Compound & System & Theory & Result \\
\hline
TS3 structure on the Si–O cleavage pathway of SiF$_3$-OSi(OH)$_3$ (a molecular model of SiO$_2$) reacting with H$_3$PO$_4$ in water & no further explicit waters, etchant at 1 mol/L, associative path; at this point: Si-O breaks & B3LYP-D4/C-PCM & length of the Si–O bond to the leaving group 2.203 Å; imaginary-mode frequency ν$_i$ (magnitude) 116 cm^-1 \\
intermediate in the aqueous cleavage of the Si-O bond of Si(OSiH3)(OH)F-OSiH3 (a cluster model of SiO2) by HO2⁻ (keeping its O-O bond) & 3 further explicit waters, etchant at 1 mol/L, associative path; at this point: adduct & B3LYP-D4/C-PCM & length of the Si–O bond to the leaving group 1.669 Å \\
intermediate in the aqueous cleavage of the Si-O bond of Si(OH)3-OSO2OH (a cluster model of SiO2 in sulfuric acid) by water (helped by NH3) & 3 further explicit waters, etchant at 1 mol/L, associative path; at this point: adduct & B3LYP-D4/C-PCM & length of the Si–O bond to the leaving group 1.843 Å \\
the second transition state in the aqueous cleavage of the Si-O bond of Si(OSiH3)(OH)2-OH (a cluster model of SiO2) by acid hydrolysis with H3O⁺ & 3 further explicit waters, etchant at 1 mol/L, associative path; at this point: Si-O breaks and H transfer & B3LYP-D4/C-PCM & length of the Si–O bond to the leaving group 2.081 Å; imaginary-mode frequency ν$_i$ (magnitude) 344 cm^-1 \\
the intermediate in the aqueous cleavage of the Si-O bond of Si(CH3)2-O in the ring Si(CH3)2O(SiH2O) (a cluster model of a low-k organosilicate) by water (helped by H3PO4) & 3 further explicit waters, etchant at 1 mol/L, associative path; at this point: adduct & B3LYP-D4/C-PCM & length of the Si–O bond to the leaving group 1.756 Å \\
intermediate in the aqueous cleavage of the Si-O bond of Si(OH)2-O in the ring Si(OH)2O(SiH2O) (a cluster model of strained SiO2) by HF with H3PO4 & 3 further explicit waters, etchant at 1 mol/L, its parts already together, associative path; at this point: adduct & B3LYP-D4/C-PCM & length of the Si–O bond to the leaving group 1.911 Å; Si–F distance to the incoming group 1.671 Å; angle subtended at the central atom by the added group and the leaving group 175 degrees \\
the third transition state in the aqueous cleavage of the Si-O bond of SiF3-OSiH3 (a cluster model of SiO2) by HF & 6 further explicit waters, etchant at 1 mol/L, associative path; at this point: H transfer & B3LYP-D4/C-PCM & length of the Si–O bond to the leaving group 1.836 Å; imaginary-mode frequency ν$_i$ (magnitude) 497 cm^-1 \\
the first intermediate in the aqueous cleavage of the Si-O bond of SiF3-OAl(OH)3⁻ (a cluster model of a silicate of Al) by H3PO4 & 3 further explicit waters, etchant at 1 mol/L, associative path; at this point: adduct & B3LYP-D4/C-PCM & length of the Si–O bond to the leaving group 1.592 Å \\
second transition state for hydrolysis of the Si–O bond in the SiO$_2$ cluster model Si(OH)F$_2$-OSiH$_3$ in water & no further explicit waters, etchant at 1 mol/L, associative path; at this point: Si-O breaks and H transfer & B3LYP-D4/C-PCM & length of the Si–O bond to the leaving group 1.868 Å; imaginary-mode frequency ν$_i$ (magnitude) 1373 cm^-1 \\
intermediate 1 in the scission of the Si-O bond of SiO$_2$ (cluster model Si(OH)$_3$-OSi(OH)$_2$F) by HF in an aqueous medium & 3 further explicit waters, etchant at 1 mol/L, associative path; at this point: adduct & B3LYP-D4/C-PCM & length of the Si–O bond to the leaving group 1.755 Å; Si–F distance to the incoming group 1.728 Å; angle subtended at the central atom by the added group and the leaving group 178 degrees \\
second transition state for Si–O bond cleavage by aqueous F⁻ in the SiO$_2$ cluster model SiF$_3$-OSiH$_3$ & 2 further explicit waters, etchant at 1 mol/L, associative path; at this point: Si-O forms & B3LYP-D4/C-PCM & length of the Si–O bond to the leaving group 1.652 Å; imaginary-mode frequency ν$_i$ (magnitude) 83 cm^-1; interatomic distance r(Si-O) for the developing bond 2.860 Å; forming bond–leaving group bond angle 179 degrees \\
the product complex of the gas-phase ligand exchange TaH3(CH3O)2 + SiH4 → TaH4(CH3O) + SiH3OCH3 & singlet & ωB97X-D3(BJ) & r(Si–O) for the bond made in the reaction 1.71 Å; Si–O Mayer BO (bond made in the reaction) 0.83 \\
transition state 3 of H$_3$O⁺-promoted hydrolytic cleavage of the Si-O bond in the SiO$_2$ model cluster Si(OSiH$_3$)F$_2$-OSiH$_3$, aqueous & 2 further explicit waters, etchant at 1 mol/L, associative path; at this point: Si-O breaks and H transfer & B3LYP-D4/C-PCM & length of the Si–O bond to the leaving group 2.255 Å; imaginary-mode frequency ν$_i$ (magnitude) 149 cm^-1 \\
the fifth transition state in the aqueous cleavage of the Si-O bond of Si(NH2)2(OH)-OSiH3 (a cluster model of silicon oxynitride) by water (helped by NH3) & 3 further explicit waters, etchant at 1 mol/L, associative path; at this point: Si-O forms & B3LYP-D4/C-PCM & length of the Si–O bond to the leaving group 1.677 Å; imaginary-mode frequency ν$_i$ (magnitude) 146 cm^-1; interatomic distance r(Si-O) for the developing bond 2.744 Å; forming bond–leaving group bond angle 77 degrees \\
intermediate in the aqueous cleavage of the Si-O bond of Si(OH)2-O in the ring Si(OH)2O(SiH2O)4 (a cluster model of SiO2) by OH⁻ with N(CH3)4⁺ & 3 further explicit waters, etchant at 1 mol/L, its parts already together, associative path; at this point: adduct & B3LYP-D4/C-PCM & length of the Si–O bond to the leaving group 1.777 Å \\
first intermediate in the aqueous cleavage of the Si-O bond of Si(NH2)3-OSiH3 (a cluster model of silicon oxynitride) by F⁻ with NH4⁺ & 3 further explicit waters, etchant at 1 mol/L, its parts already together, associative path; at this point: adduct & B3LYP-D4/C-PCM & length of the Si–O bond to the leaving group 1.759 Å \\
Si(OSiH$_3$)(OH)$_2$-OH + HF$_2$⁻ + NH$_4$⁺ in water, first intermediate of Si-O bond cleavage (cluster model of SiO$_2$) & 3 further explicit waters, etchant at 1 mol/L, its parts already together, associative path; at this point: adduct & B3LYP-D4/C-PCM & length of the Si–O bond to the leaving group 1.691 Å; Si–F distance to the incoming group 1.765 Å; angle subtended at the central atom by the added group and the leaving group 89 degrees \\
the intermediate in the aqueous cleavage of the Si-O bond of Si(CH3)2(OH)-OSiH3 (a cluster model of a low-k organosilicate) by HF with H3PO4 & 3 further explicit waters, etchant at 1 mol/L, its parts already together, associative path; at this point: adduct & B3LYP-D4/C-PCM & length of the Si–O bond to the leaving group 1.689 Å; Si–F distance to the incoming group 1.714 Å; angle subtended at the central atom by the added group and the leaving group 93 degrees \\
the transition state in the aqueous cleavage of the Si-O bond of Si(CH3)3-OH (a cluster model of a low-k organosilicate) by acid hydrolysis with H3O⁺ & 3 further explicit waters, etchant at 1 mol/L, direct path with no adduct; at this point: Si-O forms and Si-O breaks & B3LYP-D4/C-PCM & length of the Si–O bond to the leaving group 1.834 Å; imaginary-mode frequency ν$_i$ (magnitude) 72 cm^-1; interatomic distance r(Si-O) for the developing bond 2.736 Å; forming bond–leaving group bond angle 176 degrees \\
third transition state in the aqueous cleavage of the Si-O bond of Si-OH at a corner of the cage Si4O6, whose other corners bear H (a cluster model of SiO2) by acid hydrolysis with H3O⁺ & 3 further explicit waters, etchant at 1 mol/L, associative path; at this point: H transfer & B3LYP-D4/C-PCM & length of the Si–O bond to the leaving group 1.762 Å; imaginary-mode frequency ν$_i$ (magnitude) 338 cm^-1 \\
second transition state for Si–O bond cleavage by aqueous F⁻ in the SiO$_2$ cluster model Si(OH)$_2$F-OSi(OH)$_3$ & 4 further explicit waters, etchant at 1 mol/L, associative path; at this point: Si-O breaks & B3LYP-D4/C-PCM & length of the Si–O bond to the leaving group 2.562 Å; imaginary-mode frequency ν$_i$ (magnitude) 68 cm^-1 \\
first transition state in the aqueous cleavage of the Si-O bond of Si(OH)2-O in the ring Si(OH)2O(SiH2O)2 (a cluster model of strained SiO2) by OH⁻ with N(CH3)4⁺ & 3 further explicit waters, etchant at 1 mol/L, its parts already together, associative path; at this point: Si-O forms and 2 H transfers & B3LYP-D4/C-PCM & length of the Si–O bond to the leaving group 1.676 Å; imaginary-mode frequency ν$_i$ (magnitude) 230 cm^-1; interatomic distance r(Si-O) for the developing bond 2.118 Å; forming bond–leaving group bond angle 84 degrees \\